Crystal & Method & Remark & Result \\
\hline
a single Cu adatom on Au(111) under 1.5% of biaxial tension & transition-state theory on r2SCAN+rVV10 & not checked against measurements; only a scale, as the barrier is under 3 kT & rate constant k$_{hop}$(250 °C) per path, easiest direction 2.1e+11 s⁻¹; rate constant k$_{hop}$(400 °C) per path, easiest direction 3.8e+11 s⁻¹ \\
single Ag adatom on graphene under 1.5% of biaxial tension & transition-state theory on PBEsol & the same calculation in r2SCAN+rVV10 missed its lab check on barriers; the prefactor is assumed, and may be tenfold off; only a scale, as the barrier is under 3 kT & rate constant k$_{hop}$(25 °C) per path, easiest direction 4.2e+12 s⁻¹; rate constant k$_{hop}$(100 °C) per path, easiest direction 5.7e+12 s⁻¹; rate constant k$_{hop}$(250 °C) per path, easiest direction 8.7e+12 s⁻¹; rate constant k$_{hop}$(400 °C) per path, easiest direction 1.2e+13 s⁻¹ \\
individual Mn adatom on Rh(111) at +3% (tensile) in-plane biaxial strain & transition-state theory on PBEsol & not checked against measurements & rate constant k$_{hop}$(25 °C) per path, easiest direction 3.7e+09 s⁻¹; rate constant k$_{hop}$(100 °C) per path, easiest direction 1.4e+10 s⁻¹; rate constant k$_{hop}$(250 °C) per path, easiest direction 6e+10 s⁻¹ \\
isolated Ta adatom on strained Cu(100) (in-plane ε$_{xx}$ = ε$_{yy}$ = −1.5%) & transition-state theory on RPBE with r2SCAN+rVV10's prefactor & not checked against measurements; functionals disagree on its spin & rate constant k$_{hop}$(25 °C) per path, easiest direction 1.8 s⁻¹; rate constant k$_{hop}$(100 °C) per path, easiest direction 510 s⁻¹; rate constant k$_{hop}$(250 °C) per path, easiest direction 310000 s⁻¹; rate constant k$_{hop}$(400 °C) per path, easiest direction 1.1e+07 s⁻¹ \\
isolated Os adatom on single-layer WSe$_2$ & transition-state theory on rev-vdW-DF2 with r2SCAN+rVV10's prefactor & the same calculation in r2SCAN+rVV10 missed its lab check on barriers; the adatom is metastable, as it's lower once it enters or rearranges the surface; assumes that the spin changes freely along the path & rate constant k$_{hop}$(25 °C) per path, easiest direction 1.1e-10 s⁻¹; rate constant k$_{hop}$(100 °C) per path, easiest direction 5.3e-06 s⁻¹; rate constant k$_{hop}$(250 °C) per path, easiest direction 1.2 s⁻¹; rate constant k$_{hop}$(400 °C) per path, easiest direction 1100 s⁻¹ \\
Fe adatom on bare TaC(100) & transition-state theory on RPBE with r2SCAN+rVV10's prefactor & the same calculation in r2SCAN+rVV10 missed its lab check on barriers & rate constant k$_{hop}$(25 °C) per path, easiest direction 4.6e+06 s⁻¹; rate constant k$_{hop}$(100 °C) per path, easiest direction 5.6e+07 s⁻¹; rate constant k$_{hop}$(250 °C) per path, easiest direction 9.6e+08 s⁻¹; rate constant k$_{hop}$(400 °C) per path, easiest direction 4.7e+09 s⁻¹ \\
single Al adatom on Al(111) with 25% of the surface-layer atoms replaced by W & transition-state theory on RPBE with r2SCAN+rVV10's prefactor & not checked against measurements; the added element's arrangement is assumed & rate constant k$_{hop}$(25 °C) per path, easiest direction 370 s⁻¹; rate constant k$_{hop}$(100 °C) per path, easiest direction 38000 s⁻¹; rate constant k$_{hop}$(250 °C) per path, easiest direction 7.5e+06 s⁻¹; rate constant k$_{hop}$(400 °C) per path, easiest direction 1.4e+08 s⁻¹ \\
single Co adatom on one pseudomorphic layer of Cu grown on Ir(111) & transition-state theory on r2SCAN+rVV10 & not checked against measurements; the added element's arrangement is assumed & rate constant k$_{hop}$(25 °C) per path, easiest direction 9.8e+10 s⁻¹ \\
isolated Ni adatom on clean β-Mo$_2$N(001) & transition-state theory on RPBE with rev-vdW-DF2's prefactor & the same calculation in r2SCAN+rVV10 missed its lab check on barriers & rate constant k$_{hop}$(25 °C) per path, easiest direction 0.0018 s⁻¹; rate constant k$_{hop}$(100 °C) per path, easiest direction 1.9 s⁻¹; rate constant k$_{hop}$(250 °C) per path, easiest direction 5200 s⁻¹; rate constant k$_{hop}$(400 °C) per path, easiest direction 420000 s⁻¹ \\
single Pd atom adsorbed on clean TiN(111) with Ti as the outermost layer & transition-state theory on rev-vdW-DF2 & the same calculation in r2SCAN+rVV10 missed its lab check on barriers; the program warned about an electronic state & rate constant k$_{hop}$(25 °C) per path, easiest direction 4e+09 s⁻¹; rate constant k$_{hop}$(100 °C) per path, easiest direction 1.3e+10 s⁻¹; rate constant k$_{hop}$(250 °C) per path, easiest direction 5.1e+10 s⁻¹ \\
single sodium adatom supported on monolayer ZrS$_2$ in the 1T phase & transition-state theory on r2SCAN+rVV10 & this method missed its lab check on barriers; may depend on the cell and k-mesh; only a scale, as the barrier is under 3 kT & rate constant k$_{hop}$(400 °C) per path, easiest direction 2.4e+11 s⁻¹ \\
Cl adatom on bare ZrN(100) & transition-state theory on r2SCAN+rVV10 & this method missed its lab check on barriers; the program warned about an electronic state & rate constant k$_{hop}$(25 °C) per path, easiest direction 9.2e+08 s⁻¹; rate constant k$_{hop}$(100 °C) per path, easiest direction 4e+09 s⁻¹; rate constant k$_{hop}$(250 °C) per path, easiest direction 2.2e+10 s⁻¹; rate constant k$_{hop}$(400 °C) per path, easiest direction 5.5e+10 s⁻¹ \\
single Ag adatom on monolayer h-BN under 3% of biaxial tension & transition-state theory on PBEsol & the same calculation in r2SCAN+rVV10 missed its lab check on barriers; the search for paths was incomplete; the prefactor is assumed, and may be tenfold off; only a scale, as the barrier is under 3 kT & rate constant k$_{hop}$(25 °C) per path, easiest direction 2.2e+12 s⁻¹; rate constant k$_{hop}$(100 °C) per path, easiest direction 3.4e+12 s⁻¹; rate constant k$_{hop}$(250 °C) per path, easiest direction 6e+12 s⁻¹; rate constant k$_{hop}$(400 °C) per path, easiest direction 8.8e+12 s⁻¹ \\
Cl adatom on bare GaAs(110) & transition-state theory on r2SCAN+rVV10 & this method missed its lab check on barriers & rate constant k$_{hop}$(25 °C) per path, easiest direction 60 s⁻¹; rate constant k$_{hop}$(100 °C) per path, easiest direction 8400 s⁻¹; rate constant k$_{hop}$(250 °C) per path, easiest direction 2.4e+06 s⁻¹; rate constant k$_{hop}$(400 °C) per path, easiest direction 5.4e+07 s⁻¹ \\
a single Si adatom on monolayer WS2 & transition-state theory on PBEsol with r2SCAN+rVV10's prefactor & the same calculation in r2SCAN+rVV10 missed its lab check on barriers; the search for paths was incomplete; a saddle lies slightly off the traced path; assumes that the spin changes freely along the path & rate constant k$_{hop}$(25 °C) per path, easiest direction 2.5e+08 s⁻¹; rate constant k$_{hop}$(100 °C) per path, easiest direction 1.3e+09 s⁻¹; rate constant k$_{hop}$(250 °C) per path, easiest direction 9.2e+09 s⁻¹; rate constant k$_{hop}$(400 °C) per path, easiest direction 2.7e+10 s⁻¹ \\
isolated Ag adatom on H-terminated 4H-SiC(0001) (one H per topmost Si) & transition-state theory on rev-vdW-DF2 with r2SCAN+rVV10's prefactor & the same calculation in r2SCAN+rVV10 missed its lab check on barriers; only a scale, as the barrier is under 3 kT & rate constant k$_{hop}$(25 °C) per path, easiest direction 4.3e+11 s⁻¹; rate constant k$_{hop}$(100 °C) per path, easiest direction 4.4e+11 s⁻¹; rate constant k$_{hop}$(250 °C) per path, easiest direction 4.5e+11 s⁻¹; rate constant k$_{hop}$(400 °C) per path, easiest direction 4.5e+11 s⁻¹ \\
Pb_1/α-Al$_2$O$_3$(0001) (adatom on the bare support) & transition-state theory on PBEsol with r2SCAN+rVV10's prefactor & the same calculation in r2SCAN+rVV10 missed its lab check on barriers & rate constant k$_{hop}$(25 °C) per path, easiest direction 1.6e+07 s⁻¹; rate constant k$_{hop}$(100 °C) per path, easiest direction 1.4e+08 s⁻¹; rate constant k$_{hop}$(250 °C) per path, easiest direction 1.8e+09 s⁻¹; rate constant k$_{hop}$(400 °C) per path, easiest direction 7.3e+09 s⁻¹ \\
a single Na adatom on Si(100)-(2×1), with one Cl on each dimer atom & transition-state theory on rev-vdW-DF2 with r2SCAN+rVV10's prefactor & the same calculation in r2SCAN+rVV10 missed its lab check on barriers & rate constant k$_{hop}$(25 °C) per path, easiest direction 530 s⁻¹; rate constant k$_{hop}$(100 °C) per path, easiest direction 43000 s⁻¹; rate constant k$_{hop}$(250 °C) per path, easiest direction 6.5e+06 s⁻¹; rate constant k$_{hop}$(400 °C) per path, easiest direction 1e+08 s⁻¹ \\
Nb adatom on bare MgO(100) & transition-state theory on PBEsol with r2SCAN+rVV10's prefactor & the same calculation in r2SCAN+rVV10 missed its lab check on barriers & rate constant k$_{hop}$(25 °C) per path, easiest direction 28 s⁻¹; rate constant k$_{hop}$(100 °C) per path, easiest direction 3500 s⁻¹; rate constant k$_{hop}$(250 °C) per path, easiest direction 850000 s⁻¹; rate constant k$_{hop}$(400 °C) per path, easiest direction 1.8e+07 s⁻¹ \\
single gallium atom on the (0001) face of titanium & transition-state theory on RPBE with PBEsol's prefactor & the same calculation in r2SCAN+rVV10 missed its lab check on barriers & rate constant k$_{hop}$(25 °C) per path, easiest direction 3.2e+10 s⁻¹; rate constant k$_{hop}$(100 °C) per path, easiest direction 8.1e+10 s⁻¹ \\
single gallium adatom supported on monolayer HfS$_2$ in the 1T phase & transition-state theory on HSE06//r2SCAN+rVV10 with r2SCAN+rVV10's prefactor & the same calculation in r2SCAN+rVV10 missed its lab check on barriers; the program warned about an electronic state; may depend on the cell and k-mesh & rate constant k$_{hop}$(25 °C) per path, easiest direction 1.9e+10 s⁻¹; rate constant k$_{hop}$(100 °C) per path, easiest direction 4.7e+10 s⁻¹ \\
single chlorine atom on the (0001) face of zinc & transition-state theory on RPBE with r2SCAN+rVV10's prefactor & the same calculation in r2SCAN+rVV10 missed its lab check on barriers; only a scale, as the barrier is under 3 kT & rate constant k$_{hop}$(25 °C) per path, easiest direction 2.9e+11 s⁻¹; rate constant k$_{hop}$(100 °C) per path, easiest direction 4.9e+11 s⁻¹; rate constant k$_{hop}$(250 °C) per path, easiest direction 9.1e+11 s⁻¹; rate constant k$_{hop}$(400 °C) per path, easiest direction 1.3e+12 s⁻¹ \\
single phosphorus atom on the (211) face of tungsten & transition-state theory on r2SCAN+rVV10 with PBEsol's prefactor & this method missed its lab check on barriers; the program warned about an electronic state; the slab's magnetism may be an artefact & rate constant k$_{hop}$(25 °C) per path, easiest direction 65 s⁻¹; rate constant k$_{hop}$(100 °C) per path, easiest direction 10000 s⁻¹; rate constant k$_{hop}$(250 °C) per path, easiest direction 3.4e+06 s⁻¹; rate constant k$_{hop}$(400 °C) per path, easiest direction 8.6e+07 s⁻¹ \\
single antimony atom on the (111) face of platinum & transition-state theory on PBEsol with r2SCAN+rVV10's prefactor & the same calculation in r2SCAN+rVV10 missed its lab check on barriers & rate constant k$_{hop}$(25 °C) per path, easiest direction 7.4e+07 s⁻¹; rate constant k$_{hop}$(100 °C) per path, easiest direction 6e+08 s⁻¹; rate constant k$_{hop}$(250 °C) per path, easiest direction 6.5e+09 s⁻¹; rate constant k$_{hop}$(400 °C) per path, easiest direction 2.5e+10 s⁻¹ \\